Calculated properties

| formula | symmetry | method | volume per atom [Å3/atom] |
|---|---|---|---|
| Ba2ThZrO6 | Fm-3m | r²SCAN | 17 |
| Y₃Mo₂Si₃ | P6₃/mcm, hexagonal | r²SCAN | 19 |
| AgScS₂ | Cm, monoclinic | r²SCAN | 20 |
| Na₃SnSbO₆ | P1, triclinic | r²SCAN | 13 |